Computed values

Within ωB97M-V/SMD//B3LYP-D4, the first transition state in the aqueous cleavage of the Si-N bond of Si(NH2)3-NH2 (a cluster model of silicon nitride) by water (helped by NH4⁺) (3 further explicit waters, etchant at 1 mol/L, associative path; at this point: Si-O forms and H transfer) is found to have a Wiberg bond order between the central Si and the leaving N of 0.51, an intrinsic atomic orbital partial charge on the central silicon atom of 1.75 e, a partial charge on the leaving nitrogen from intrinsic atomic orbital analysis of -0.78 e and a Si-O Wiberg bond order (forming bond) of 0.15.
The reaction O-SiHCl2* + H2O → O-SiHCl(OH)* + HCl (co-reactant's ligand exchange; following O-H* + SiHCl3 → O-SiHCl2* + HCl; the grafted Si is bonded to one O of the surface) on amorphous InGaZnO4 surface with an OH density of 6.9 nm⁻² (1.16 nm² slab cell) was studied in ωB97M-V//r2SCAN+rVV10 (remark: r2SCAN+rVV10 missed its lab check on barriers; a higher saddle may lie on the way; a lower path may exist; one patch of a glass that a learned potential made; the saddle covers only part of the step), where its forward reaction barrier from the adsorbed state equals 1.06 eV, its transition-state energy relative to the separated reactants equals 0.35 eV and its reverse barrier height with respect to the products in their adsorbed state equals 0.54 eV.
Within LAK on r2SCAN geometries, an O atom (bonded to 1 Ga and 2 Zn; 3.36 Å from the defect) at an O vacancy holding one H (charge +1; as H on metal; the missing O was bonded to 1 Ga and 3 Zn; nearest metals Zn at 1.7 Å, Zn at 1.9 Å, Zn at 2.1 Å, Ga at 2.7 Å and In at 3.5 Å) in In-Ga-Zn oxide (amorphous, 1:2:1 metal atomic ratio) (remark: such values missed their lab check; a learned potential made the glass) is found to have a nuclear quadrupole coupling constant C_Q of ¹⁷O of 3.16 MHz.
Within DD-r2SCAN, Au(i) in m-HfO2 (N↑ − N↓ equivalent to 0 μB at q = +3 and 1 μB at q = +2) (remark: one charge is never the lowest (negative U); the host also self-traps holes; such values missed their lab check) is found to have a PL band width W(0 K) for hole capture by the +2 state of 0.58 eV.